Simulation summary

1. interstitial H near the interface of SiO2 on Si0.75Ge0.25(001) strained to Si, 0.9 Å into the amorphous SiO2 from interface 2, bonded to 1 O at charge +1, bonded to 1 Si at charge -1, Fermi level at the VBM of Si0.75Ge0.25, against H2 molecules: DFT-HSE06 (remark: one site in one model; its rebonding leaves an atom further out short of a bond; not checked against measurements) defect formation energy in charge state 0 1.36 eV
2. Cl_i in amorphous In$_{2}$O$_{3}$, at a site where it rests at charge -1 as a chloride ion, with Cl bonded to In at 2.62 Å, In at 2.68 Å, In at 2.88 Å, Fermi level at the conduction band minimum, against ½Cl2: DFT-HSE06 (remark: a learned potential made the glass; not checked against measurements; one site in one model; a lower form exists; includes a lasting rearrangement of the glass) formation energy in charge state -1 -0.05 eV
3. NiCl adsorbed on Si-terminated NiSi$_{2}$(111) precovered with 15.6 Ni per nm², 1.15 nm² cell: rev-vdW-DF2 (remark: this method missed its lab check on clean surfaces) E$_{f}$ [reference phases: Ni(s), HCl(g), H$_{2}$(g)] -0.91 eV, E$_{ads}$ − E$_{ads}$(clean surface), positive if weaker 0.44 eV
4. Al(hfac)(CH3) adsorbed on Al/Cu-terminated θ-CuAl2(101), hfac: hexafluoroacetylacetonate: RPBE//rev-vdW-DF2 (remark: the same calculation in rev-vdW-DF2 missed its lab check) formation energy relative to Al(s), CH$_{4}$(g), H$_{2}$O(g), HF(g) and H$_{2}$(g) 10.22 eV